First-principles data

According to HSEsol, C$_{2}$Cl$_{2}$FNS (P2$_{1}$2$_{1}$2$_{1}$) (+3.6% (001) biaxial strain, out-of-plane dimension fixed) has a calculated band gap of 5.17 eV.